r²SCAN+rVV10 run on a shorted capacitor of polar (Pca21) Hf0.5Zr0.5O2 (001) between LaO-ended LaNiO3(001) electrodes, 8 cation planes thick, ordered alloy, cubic perovskite LaNiO3 strained to fit the film, abrupt single-domain model, polarization counted from cubic fluorite, planes counted from the interface that the polarization points away from (remark: not checked against measurements; the electrode is strained by up to 6.2%; an electrode reconstructed) finished: mean cation Bader charge q_Bader in cation plane 1 = 2.63 e, mean cation Bader charge q_Bader in cation plane 2 = 2.67 e, mean cation Bader charge q_Bader in cation plane 3 = 2.67 e, mean cation Bader charge q_Bader in cation plane 4 = 2.67 e, mean cation Bader charge q_Bader in cation plane 5 = 2.67 e, mean cation Bader charge q_Bader in cation plane 6 = 2.67 e
rev-vdW-DF2//r²SCAN+rVV10 run on crystalline LaF3 (P-3c1), etch reaction LaF3(s) + 2 NH3(g) → LaF3(NH3)2(g) (remark: only r2SCAN+rVV10 has a lab check's verdict) finished: overall ΔE per removed atom = 2.27 eV
HSE06 run on beta-Ga2O3 (C2/m, no. 12), F at the O position neighboring a Ga vacancy (F_O–V_Ga), charge -1, spin 1/2, on the Ga site with 4 O at a mean 1.84 Å and the O site with 3 Ga at a mean 1.91 Å, about Cs symmetry, nucleus: Ga with 4 O at 1.83 to 1.87 Å, 3.23 Å from the atom with the most spin, mean of 2 alike (remark: the isotropic part lacks core polarization) finished: gallium-69 hyperfine parameter along the principal axis of weakest coupling = -2.14 MHz, gallium-69 hyperfine parameter along the principal axis of second-strongest coupling = -3.28 MHz, largest-magnitude principal value of the ⁶⁹Ga hyperfine tensor = -3.52 MHz
r2SCAN run on amorphous InGaZnO4 of low density (4.75 g/cm³), O atom (bonded to 3 In at 2.02 to 2.11 Å), defect-free, quenched sample 3 (remark: such values missed their lab check; a learned potential made the glass) finished: ¹⁷O quadrupolar coupling constant C_Q = 3.69 MHz, quadrupolar asymmetry = 0.31
transition-state theory on rev-vdW-DF2//r²SCAN+rVV10 run on bare TiN(100) slab, reaction Ru(EtCp)2 → C14H17Ru* + H* (by C-H scission, on the surface's metal atoms; Ru(EtCp)2 = bis(ethylcyclopentadienyl)ruthenium) at a full inhibitor layer of isopropanol (bound by iPrOH → C3H7O* + ½ H2; 5.0 per nm²), less one molecule per cell,, 1.78 nm² cell, gas at 10 Pa (remark: not checked against measurements; assumes that the H is carried off; with estimated vibrations) finished: log10 of the net turnover frequency in s⁻¹ at 150 °C, neglecting competing reactions = -18.9, log10 of the net turnover frequency in s⁻¹ at 250 °C, neglecting competing reactions = -15.5, log10 of the net turnover frequency in s⁻¹ at 350 °C, neglecting competing reactions = -13.1
HSE06 on r²SCAN+rVV10 geometries run on tetragonal (P42/nmc) Hf0.5Zr0.5O2 co-doped with 6.25 at.% Sc and 6.25 at.% Ta (cation basis), stress-free, one quasi-random Hf14Zr14Sc2Ta2O64 cell (remark: the same calculation in r2SCAN+rVV10 missed its lab check) finished: energy relative to the polar orthorhombic Pca2_1 phase = 54.3 meV per formula unit
r2SCAN run on monoclinic P21/c ZrO2 co-doped with Mg (3.12%) and Nb (6.25%) on the cation sublattice, stress-free, one quasi-random Zr29Nb2MgO64 cell (remark: not checked against measurements) finished: direction-averaged optical permittivity = 4.91
r²SCAN with half a core hole run on amorphous In-Ga-Zn oxide (In:Ga:Zn = 1:3:6), O atom (neighbours Ga at 1.87 Å (which has 4 O), Zn at 1.92 Å (3 O), Zn at 1.95 Å (4 O), Zn at 2.14 Å (4 O)), defect-free, quenched sample 2, 1 eV broadening, energy scale calibrated to ZnO's measured peak (remark: such values missed their lab check; a learned potential made the glass) finished: E_onset (O K-edge, σ = 0.25 Mb) = 532.78 eV, O K-edge absorption centroid position in the 528–548 eV window = 539.41 eV, 1st peak energy in O K-XANES (of 3 peaks) = 534.9 eV, O K-edge absorption peak energy (2nd of 3 peaks) = 540.0 eV, photon energy at the 3rd of 3 O K-edge absorption maxima = 545.8 eV
LDA on r²SCAN+rVV10 geometries run on substrate-free HfO2 film 5 cation layers thick, cut parallel to the (101) plane of the tetragonal P42/nmc crystal, indexed on a 3.6 × 3.6 × 5.2 Å cell, bare (remark: not checked against measurements) finished: relative energy of the parent bulk polymorph, referenced to bulk monoclinic P21/c = 114.6 meV per cation
ωB97M-V//ωB97X-D3(BJ) run on protolytic ligand substitution of MoF6(g) with (CH3)2NNH2(g) that produces Mo(CH3N(CH3)NH)F5(g) and releases HF(g) (remark: this method missed its lab check on activation energies) finished: enthalpic barrier at 298 K from infinitely separated reactants along the singlet reaction path = 27.2 kJ mol⁻¹
PBE0-D3(BJ)//ωB97X-D3(BJ) run on exit-channel complex of the gas-phase HfF4 + Al(CH3)3 → Hf(CH3)F3 + Al(CH3)2F ligand exchange, singlet (remark: not checked against measurements) finished: enthalpy relative to the separated reactants at 298 K = -130.2 kJ mol⁻¹
ωB97X-D3(BJ) run on pre-reaction complex of the gas-phase ligand exchange Al(CH3)2Cl + SiH3N(CH3)2 → Al(N(CH3)2)(CH3)2 + SiH3Cl, singlet finished: S − S(separated reactants) at 298 K and 1 bar = -200.5 J/(mol K), Hirshfeld fragment charge (first reactant) = -0.29 e
r²SCAN+rVV10 run on Cl-covered Al(110) at a coverage of 17.8 Cl atoms/nm², starting from the clean surface, 0.90 nm² cell (remark: a rebuilt layer, which a real surface needn't reach) finished: mean Bader charge before modification of surface Al bonded to 1 Cl of the added atoms = 0.00 e, initial mean bond distance to back-bonded Al neighbors, intact bonds, for surface Al that takes up 1 added Cl = 2.808 Å, average length of the unbroken Al–Al back bonds after surface modification, for surface Al atoms with 1 added Cl attached = 2.835 Å
transition-state theory on optB88-vdW//r²SCAN+rVV10 run on Cu2O(100) model of the Cu native oxide, with 5.6 bridging OH sites per nm², reaction Ru(tmm)(CO)3 → Ru(tmm)(CO)2* + CO (Ru(tmm)(CO)3 = tricarbonyl(trimethylenemethane)ruthenium), 1.43 nm² cell, gas at 10 Pa (remark: r2SCAN+rVV10 missed its lab check on sticking probabilities; the saddle may be that of another motion) finished: log10 of the net turnover frequency in s⁻¹ at 150 °C, neglecting competing reactions = -9.9, log10 of the net turnover frequency in s⁻¹ at 250 °C, neglecting competing reactions = -8.3, log10 of the net turnover frequency in s⁻¹ at 350 °C, neglecting competing reactions = -7.1, log10 of the net turnover frequency in s⁻¹ at 450 °C, neglecting competing reactions = -6.3
HSE06 ΔSCF on r²SCAN+rVV10 geometries run on a-Al2O3 with F coverage of 7.2 nm⁻², N atom (bonded to 2 H and N) of intact adsorbed N2H4, coverage 0.90 per nm² (remark: not checked against measurements; one small patch, and a learned potential made the glass; the surface is metastable, as it has a lower form) finished: ΔE_B(N 1s) relative to N coordinated by 2 H and one N in N2H4 gas = 1.30 eV
HSE06 run on a-Al2O3/a-InGa3Zn2O8 interface with a nearby oxygen vacancy, 4.0 Å into the amorphous InGa3Zn2O8 from interface 1, at a site bonded to 2 Ga + 1 In (remark: one site in one model; a metastable level; the glass itself may hold the carrier; this method missed its lab check) finished: trap energy E_T − E_V for the +1/0 transition, with respect to the a-InGa3Zn2O8 valence band = 2.14 eV, depth of the (+1/0) defect level below the conduction band edge of amorphous InGa3Zn2O8 = 0.72 eV, trap energy E_T − E_V for the +1/0 transition, with respect to the a-Al2O3 valence band = 1.91 eV, depth of the (+1/0) defect level below the conduction band edge of amorphous Al2O3 = 3.53 eV
ωB97M-V//ωB97X-D3(BJ) run on gaseous HfEtCl, name: chloro(ethyl)hafnium (remark: the spin-orbit correction may lower a closed shell slightly too much) finished: electronic energy difference (triplet minus singlet) = 0.66 eV
r²SCAN (VASP) run on Ge (Fd-3m, no. 227), boron replacing germanium at the intrinsic stacking fault on the (111) plane, charge -1, relative to its site in the bulk (remark: not checked against measurements) finished: E_site at d = 0.4 Å from the fault center (hexagonal layer) = 0.086 eV, E_site at d = 2.9 Å from the fault center (hexagonal layer) = 0.074 eV, E_site at d = 3.7 Å from the fault center (cubic layer) = 0.018 eV, E_site at d = 10.3 Å from the fault center (cubic layer) = 0.000 eV
r²SCAN ΔSCF run on amorphous phase of In-Ga-Zn-O with 2:1:1 cation stoichiometry, O atom (neighbours Ga at 1.82 Å (which has 4 O), In at 2.08 Å (5 O), In at 2.23 Å (6 O); 3.39 Å from the defect) at an O vacancy (charge 0; the missing O was bonded to 3 In and 1 Zn; nearest metals Zn at 1.7 Å, In at 1.8 Å, In at 2.2 Å, In at 2.6 Å and Zn at 3.5 Å) (remark: not checked against measurements; a learned potential made the glass) finished: O 1s core-level shift (CLS) from the mean O binding energy in the pristine film = 0.13 eV
RPBE at r²SCAN's lattice run on GaN, N antisite on the Ga site (N_Ga), charge +2, Cs symmetry, local vibrational mode: the 3rd highest of 7 finished: harmonic wavenumber ν̃ = 769 cm^-1
HSE06 on r²SCAN geometries run on amorphous phase of In-Ga-Zn-O with 3:1:2 cation stoichiometry, Ga atom (bonded to 4 O; 2.03 Å from the defect) at an O vacancy (charge 0; the missing O was bonded to 1 In, 2 Ga and 1 Zn; nearest metals In at 1.7 Å, Ga at 2.0 Å, Zn at 2.1 Å, Ga at 2.2 Å and In at 3.7 Å) (remark: such values missed their lab check; a learned potential made the glass; it may ionize in a larger cell) finished: ⁷¹Ga quadrupolar coupling constant C_Q = 26.0 MHz
LDA run on Sc-doped wurtzite AlN with Sc on 16.7% of cation sites, stress-free, one quasi-random Al40Sc8N48 cell, uniform polarization reversal through the layered hexagonal structure (remark: the same calculation in r2SCAN+rVV10 missed its lab check; real films switch at far lower fields) finished: ideal coercive field from the steepest point of the switching energy profile, forward = 17.1 MV/cm, intrinsic coercive field for backward switching, from the steepest slope of the energy path = 17.2 MV/cm
CCSD(T)//ωB97X-D3(BJ) run on gas-phase dissociative ionization e⁻ + AlH2(NEtMe2) → AlH(NEtMe2)⁺ + H + 2 e⁻ (remark: not checked against measurements) finished: thermochemical threshold at 0 K = 8.64 eV
scalar-relativistic MP2 run on pair of neutral H and Ne atoms in vacuum, lowest electronic state found, relative to the separate atoms (remark: not checked against measurements) finished: interatomic potential at 0.05 Å = 2137.6 eV, interatomic potential at 0.07 Å = 1381.4 eV, interatomic potential at 0.1 Å = 843.0 eV, interatomic potential at 0.125 Å = 604.0 eV, interatomic potential at 0.15 Å = 450.4 eV, interatomic potential at 0.2 Å = 268.1 eV
r2SCAN run on amorphous phase of In-Ga-Zn-O with 1:1:4 cation stoichiometry, O atom (neighbours Ga at 1.81 Å (which has 4 O), Ga at 1.87 Å (4 O), Zn at 1.99 Å (4 O); 3.89 Å from the defect) at interstitial H (charge -1; as H on metal; nearest metals Zn at 1.6 Å, Zn at 1.7 Å, Zn at 2.9 Å, Ga at 3.2 Å and In at 3.5 Å) (remark: such values missed their lab check; a learned potential made the glass; usually not the lowest form at this charge; includes a lasting rearrangement of the glass; the sign means little, as η is near 1) finished: ¹⁷O quadrupolar coupling constant C_Q = -4.68 MHz, quadrupolar asymmetry = 0.94
r²SCAN with semicore states run on amorphous indium-zinc oxide (2:1 In:Zn), O atom (bonded to 3 In and 1 Zn at 1.94 to 2.24 Å), defect-free, quenched sample 2 (remark: such values missed their lab check; a learned potential made the glass) finished: ¹⁷O quadrupolar coupling constant C_Q = -1.69 MHz
PBE0-D3(BJ)//ωB97X-D3(BJ) run on the gas-phase ion-pair formation e⁻ + GaMe2(StBu) → GaMe2⁺ + StBu⁻ + e⁻ (remark: not checked against measurements) finished: thermochemical threshold at 0 K = 7.54 eV
r²SCAN+rVV10 run on AlN(0001), with three F for every four top Al atoms, etch step *AlF + HF(g) → *AlF-F + H (on 1 N) (HF splitting its H-F bond), at a site with one N that starts bonded to Al at 1.91, Al at 1.91, Al at 1.91 and Al at 1.91 Å, 1.00 nm² cell (remark: the polar slab has an unscreened field; charges from the smooth valence density) finished: overall Bader (AIM) charge on the atoms of gas-phase origin with the products adsorbed on the surface = -0.45 e
r2SCAN run on beta-Si3N4, Rh at the Si position (Rh_Si), in its lowest form at each charge (remark: not checked against measurements) finished: relaxation volume of the defect with charge 0 = 6.4 Å³
r²SCAN+rVV10 run on wurtzite GaN with 8.33% Be on the cation sublattice and 8.33% O on the anion sublattice, stress-free, one quasi-random Ga44Be4N44O4 cell finished: average Born effective charge of Ga perpendicular to the c axis = 2.63 e, mean c-axis Born effective charge of Ga = 2.76 e, average Born effective charge of Be perpendicular to the c axis = 1.88 e, mean c-axis Born effective charge of Be = 2.00 e, average Born effective charge of N perpendicular to the c axis = -2.57 e, mean c-axis Born effective charge of N = -2.70 e
r2SCAN run on F_O defect in a-In-Ga-O (In/Ga = 1/2), charge +1, as a fluoride ion, with F bonded to Ga at 1.90 Å, In at 2.23 Å (remark: a learned potential made the glass) finished: highest defect-mode frequency in the harmonic, fixed-host approximation = 440 cm^-1, Bader effective charge of that F = -0.80 e
RPBE ΔSCF on r²SCAN+rVV10 geometries run on bare W(110), surface W atom (bonded to 10 W, and to Mo of the adsorbate; 0.1 Å below the adsorbate-free surface's top heavy atom) beside intact adsorbed MoO2Cl2, coverage 0.88 per nm² (remark: its lab check passed, but had no case like this; partly dissociated, with a bond stretched by over 18%; at best metastable, as a reacted form is lower) finished: W 4f7/2 core-electron binding energy (CEBE) from E_F on a scale anchored to one measured line = 30.79 eV, W 4f7/2 relative binding energy (substrate line set to zero) = -0.61 eV